With r²SCAN, we obtain for O9 P2 Te2 in Cc a bulk modulus of 60 GPa.
Calculations on In2 Mn1 Ni9 in P4/mmm with r²SCAN yield a states at the Fermi level of 0.64 per eV per atom.
Calculations on Al1 Cr4 S8 in F-43m with r²SCAN yield an electrons per atom (filled shells, Al 3p) of 1.5, an electrons per atom (filled shells, Cr 3d) of 4.7, a band centre from the Fermi level (filled shells, Cr 3d) of -2.25 eV, an electrons per atom (filled shells, S 3p) of 4.6 and a band centre from the Fermi level (filled shells, S 3p) of -3.05 eV.
With r²SCAN, we obtain for Pt5AgSi in P4/mmm a states at the Fermi level per eV per atom of its element (Pt 5d) of 0.74, a states at the Fermi level per eV per atom of its element (Ag 4d) of 0.24 and a states at the Fermi level per eV per atom of its element (Si 3p) of 0.34.
Calculations on B4 Ca1 in P4/mbm with r²SCAN yield a unscreened plasma energy of free electrons of 2.77 eV, a least unscreened plasma energy over polarisations of 2.59 eV, a lowest plasmon of 17.90 eV, an interband onset of 0.52 eV, a sunlight absorbed by an opaque piece of 69 % and a daylight through a 10 nm film of 55 %.
Calculations on Al1 Cr2 S6 V1 in R3 with r2SCAN shifted to the HSE06 gap yield a refractive index at long wavelengths of 3.04, an electronic permittivity of 9.24, a refractive index at 589 nm of 3.36, a birefringence at long wavelengths of 0.096, a birefringence at 589 nm of 0.358 and an onset of direct absorption at 1 per μm of 1.77 eV.
Calculations on Ba1 Ge2 Ru2 in Fddd with r²SCAN yield an interband ε2 (3 eV) of 9.1 and an interband ε2 (5 eV) of 6.4.
With r²SCAN, we obtain for Cs2ZnZr2F12·6H2O in P21/c a mean Bader charge (Cs) of 0.94 e, a mean Bader charge (Zn) of 1.46 e, a mean Bader charge (Zr) of 2.87 e, a mean Bader charge (O) of -1.25 e, a mean Bader charge (H) of 0.65 e and a mean Bader charge (F) of -0.78 e.
Calculations on Al1 Ni4 in Imma with r²SCAN yield an electrons per atom (filled shells, Ni 3d) of 8.9, a band centre from the Fermi level (filled shells, Ni 3d) of -2.07 eV, an electrons per atom (filled shells, Al 3p) of 2.5 and a band centre from the Fermi level (filled shells, Al 3p) of -4.25 eV.
With r2SCAN+rVV10 shifted to the HSE06 gap, we obtain for WS8Cl6 in P-1 a refractive index at long wavelengths of 2.48, an electronic permittivity of 6.17, a refractive index at 589 nm of 2.43, a birefringence at long wavelengths of 0.188, a birefringence at 589 nm of 0.271 and an onset of direct absorption at 1 per μm of 1.18 eV.
Calculations on Cr1 Ge1 V2 in P42/mmc with r²SCAN yield an electrons per atom (filled shells, Ge 4p) of 3.2 and a band centre from the Fermi level (filled shells, Ge 4p) of -3.82 eV.
With r²SCAN, we obtain for Ga1 La2 Si3 Zn4 in P-4m2 an elastic constant (C11) of 130 GPa, an elastic constant (C12) of 56.6 GPa, an elastic constant (C13) of 62.9 GPa, an elastic constant (C33) of 149 GPa, an elastic constant (C44) of 65.9 GPa and an elastic constant (C66) of 49.4 GPa.
Calculations on ordered Rb1.5K0.5Te in P-4m2 with r2SCAN+rVV10 shifted to the HSE06 gap yield a refractive index at long wavelengths of 1.87, an electronic permittivity of 3.49, a refractive index at 589 nm of 1.99, a birefringence at long wavelengths of 0.000, a birefringence at 589 nm of 0.001 and a Abbe number of 8.6.
Calculations on Mn6NiPt in P4/mmm with r²SCAN yield a colour CIELAB (L*) of 77, a colour CIELAB (a*) of 0.00, a colour CIELAB (b*) of -1 and a colour CIELAB (C*) of 1.
Calculations on Ag1 O6 Ru1 V1 in C2/c with r2SCAN shifted to the HSE06 gap yield a refractive index at 589 nm (at 32° from a) of 3.02, a refractive index at 589 nm (at 31° from c) of 3.21 and a refractive index at 589 nm (along b) of 4.42.
Calculations on Ba4CeMn3O12 in R-3m with r2SCAN with spin–orbit coupling yield a magnetic anisotropy constant of -0.17 MJ/m³ and a magnetic anisotropy energy of -0.097 meV per magnetic atom.
With r2SCAN+rVV10, we obtain for Bi1 Cu2 Rb4 Sb1 in Amm2 an energy above hull of 59 meV/atom, a cohesive energy of 2.44 eV/atom, a density of 4.62 g/cm³ and a formation energy with spin-orbit coupling of -0.318 eV/atom.
With r2SCAN+rVV10, we obtain for Au1 Ca1 Se1 Te2 Y1 in Cmcm an elastic constant (C11) of 93.9 GPa, an elastic constant (C12) of 35.1 GPa, an elastic constant (C13) of 28.5 GPa, an elastic constant (C22) of 86.3 GPa, an elastic constant (C23) of 37.1 GPa and an elastic constant (C33) of 85.0 GPa.
Calculations on Ca1 O6 V2 Y1 in Pc with r2SCAN+U yield a Neel temperature of 161 K, a mean field temperature of 228 K, a Curie Weiss temperature of 72 K, a magnon bandwidth of 153 meV and a fastest magnon speed of 15 km/s.
With r²SCAN, we obtain for Co1 Ni1 Ta1 Zn1 in F-43m a states at Fermi level with spin-orbit coupling of 0.22 per eV per atom and a cohesive energy with spin-orbit coupling of 4.78 eV/atom.
Calculations on Bi1 Mn1 O4 in P2/c with r2SCAN+U yield a mean electron mass of 1.50 electron masses.
Calculations on RbAg2TaCl8 in P-1 with r2SCAN+rVV10 yield a volume of 25.4 Å³ per atom.
Calculations on P2 Pd1 Rh1 Sr1 in I-4m2 with r²SCAN yield an interband ε2 (3 eV) of 11 and an interband ε2 (5 eV) of 6.3.
Calculations on Nb1 Ni4 P4 Ti4 in I4/m with r²SCAN yield an absorption of a small sphere in water (400 to 700 nm) of 13 μm²/μm³ and an absorption of a small sphere in water (700 to 1350 nm) of 5.1 μm²/μm³.